Computed values

The 119Sn Mössbauer parameters of HfTiSnC (hafnium titanium tin carbide) in #187 was studied in r2SCAN, where its site-averaged isomer shift δIS (CaSnO₃ or SnO₂ reference) equals 2.02 mm/s.

The 119Sn Mössbauer parameters of Sn₄Zr₈CN₃ in #164 was studied in r2SCAN, where its site-averaged isomer shift δIS (CaSnO₃ or SnO₂ reference) equals 2.03 mm/s.

The 119Sn Mössbauer parameters of Au-Sn compound AuSn₃ in #139 was studied in r2SCAN, where its site-averaged isomer shift δIS (CaSnO₃ or SnO₂ reference) equals 2.47 mm/s.

The 119Sn Mössbauer parameters of Ho-Cu-Sn compound Ho₃Cu₄Sn₄ in #71 was studied in r2SCAN, where its site-averaged isomer shift δIS (CaSnO₃ or SnO₂ reference) equals 1.66 mm/s.

The 119Sn Mössbauer parameters of Sr-Sc-Pt-Sn compound Sr₂ScPt₄Sn₃ in #115 was studied in r2SCAN, where its site-averaged isomer shift δIS (CaSnO₃ or SnO₂ reference) equals 1.61 mm/s.

Within r2SCAN, the 119Sn Mössbauer parameters of Fe-Sn compound Fe₅Sn₇ in #107 is found to have a site-averaged isomer shift δIS (CaSnO₃ or SnO₂ reference) of 2.15 mm/s.

The 119Sn Mössbauer parameters of Ca-Zn-Sn compound Ca₂Zn₂Sn₃ in #63 was studied in r2SCAN, where its site-averaged isomer shift δIS (CaSnO₃ or SnO₂ reference) equals 1.96 mm/s.

The 119Sn Mössbauer spectrum of Ba6SnGe2 in Immm was studied in r2SCAN, where its site-averaged isomer shift δIS (CaSnO₃ or SnO₂ reference) equals 1.95 mm/s.

The 119Sn Mössbauer parameters of Sn₄As₃Se in #12 was studied in r2SCAN+rVV10, where its site-averaged isomer shift δIS (CaSnO₃ or SnO₂ reference) equals 2.76 mm/s.

Within r2SCAN+rVV10, the 119Sn Mössbauer parameters of Sn₃CdI₆Br₂ in #12 is found to have a site-averaged isomer shift δIS (CaSnO₃ or SnO₂ reference) of 4.06 mm/s.

Within r2SCAN+rVV10, the 119Sn Mössbauer parameters of Sn₅Te₇ (tin telluride) in #164 is found to have a site-averaged isomer shift δIS (CaSnO₃ or SnO₂ reference) of 2.73 mm/s.

Within r2SCAN, the 119Sn Mössbauer parameters of Ca-La-Sn compound CaLaSn₆ in #123 is found to have a site-averaged isomer shift δIS (CaSnO₃ or SnO₂ reference) of 2.53 mm/s.

Within r2SCAN, the 119Sn Mössbauer parameters of Y-Ni-Ag-Sn compound Y₂Ni₃AgSn₄ in #115 is found to have a site-averaged isomer shift δIS (CaSnO₃ or SnO₂ reference) of 1.64 mm/s.

The 119Sn Mössbauer parameters of Sr-Rh-Zn-Sn compound Sr₂Rh₃ZnSn₄ in #115 was studied in r2SCAN, where its site-averaged isomer shift δIS (CaSnO₃ or SnO₂ reference) equals 1.76 mm/s.

The 119Sn Mössbauer parameters of Ba-Ga-Sn compound Ba₂GaSn₄ in #11 was studied in r2SCAN, where its site-averaged isomer shift δIS (CaSnO₃ or SnO₂ reference) equals 2.23 mm/s.

The 119Sn Mössbauer parameters of Ca-Fe-Sn compound CaFeSn₃ in #107 was studied in r2SCAN, where its site-averaged isomer shift δIS (CaSnO₃ or SnO₂ reference) equals 2.22 mm/s.